First-principles data

## Si(100)-(2×1), with one Br on each dimer atom, one impact of a neutral 50 eV Ar atom, incident at 30° from the normal, on a line that passes 1.79 Å from Br 2.1 Å above the top and 1.40 Å from Si at the top, slab at 0 K, at the moment of the greatest force on the projectile
r2SCAN molecular dynamics results
remark: one trajectory, not a mean
force acting on the projectile: 64.5 eV/Å
projectile distance to the closest silicon atom: 1.40 Å
height of the topmost host atom minus that of the projectile: -0.82 Å
kinetic energy of the projectile: 14.12 eV

## free-standing SLG, one impact of a neutral 50 eV Ar atom, θ = 0°, trajectory passing 1.10 Å from one outermost C and 1.11 Å from a second outermost C, substrate at 0 K, snapshot at the projectile's peak force
r2SCAN molecular dynamics results
remark: one trajectory, not a mean
force acting on the projectile: 31.2 eV/Å
projectile distance to the closest carbon atom: 1.63 Å
height of the topmost host atom minus that of the projectile: -0.98 Å
kinetic energy of the projectile: 25.38 eV

## Ge(100)-(2×1) with Cl-saturated dimers (1 Cl on each dimer Ge), one impact of a neutral 50 eV Ar atom, polar angle 0°, aim offset 0.1 Å from the middle of the largest open gap between the top atoms, incoming line 0.09 Å from Ge (2.6 Å below top) and 1.91 Å from Ge (4.0 Å below top), 0 K substrate, at the moment the projectile feels the largest force
r2SCAN molecular dynamics results
remark: one trajectory, not a mean
force acting on the projectile: 109.2 eV/Å
projectile distance to the closest germanium atom: 1.34 Å
kinetic energy of the projectile: 3.95 eV

## NH₂- and NH-terminated a-Si₃N₄ (rearranged structure), one impact of a neutral 25 eV O atom, perpendicular impact, aimed 1.12 Å laterally from a N atom 4.2 Å beneath the top and 0.41 Å from a Si atom 5.2 Å beneath the top, 0 K slab, at the instant of greatest force on the projectile
r2SCAN molecular dynamics results
remark: one trajectory, not a mean; a learned potential made the glass
force acting on the projectile: 68.4 eV/Å
projectile distance to the closest silicon atom: 1.15 Å
height of the topmost host atom minus that of the projectile: 4.28 Å
kinetic energy of the projectile: 7.20 eV

## bare TiN(100) surface, one impact of a neutral 50 eV Ar atom, perpendicular impact, aimed 0.63 Å laterally from a surface N at the very top and 1.49 Å from a Ti atom 0.2 Å beneath the top, 0 K slab, at the instant of greatest force on the projectile
r2SCAN molecular dynamics results
remark: one trajectory, not a mean
force acting on the projectile: 28.2 eV/Å
projectile distance to the closest nitrogen atom: 1.48 Å
height of the topmost host atom minus that of the projectile: -0.47 Å
kinetic energy of the projectile: 17.54 eV